Computed values

Calculations on Ru dissolved in zirconium carbide (ZrC) [Fm3̄m] (rich limits set by the pure elements or spontaneous vacancies, ignoring other compounds) with optB86b-vdW on r2SCAN geometries (remark: the same calculation in r2SCAN missed its lab check; this route is in doubt) yield an activation energy for Zr-vacancy-mediated diffusion at equilibrium under Zr-rich conditions, referenced to the most stable site of 10.42 eV and an activation energy for Zr-vacancy-mediated diffusion at equilibrium under C-rich conditions, referenced to the most stable site of 9.23 eV.
Calculations on Si dissolved in zirconium nitride (ZrN) [Fm3̄m] (rich limits set by the pure elements or spontaneous vacancies, ignoring other compounds) with DFT-r2SCAN (remark: this method missed its lab check) yield an activation energy for Zr-vacancy-mediated diffusion at equilibrium under Zr-rich conditions, referenced to the most stable site of 7.98 eV, an activation energy for N-vacancy-mediated diffusion at equilibrium under Zr-rich conditions, referenced to the most stable site of 3.18 eV, an activation energy for Zr-vacancy-mediated diffusion at equilibrium under N-rich conditions, referenced to the most stable site of 3.28 eV and an activation energy for N-vacancy-mediated diffusion at equilibrium under N-rich conditions, referenced to the most stable site of 7.35 eV.
With PBEsol on r2SCAN geometries, we obtain for Ni dissolved in zirconium diboride (ZrB₂) [P6/mmm] (rich limits set by the pure elements or spontaneous vacancies, ignoring other compounds) (remark: the same calculation in r2SCAN missed its lab check; may not be converged with the cell's size; this route is in doubt) an activation energy for Zr-vacancy-mediated diffusion at equilibrium under Zr-rich conditions, referenced to the most stable site of 14.33 eV and an activation energy for Zr-vacancy-mediated diffusion at equilibrium under B-rich conditions, referenced to the most stable site of 6.81 eV.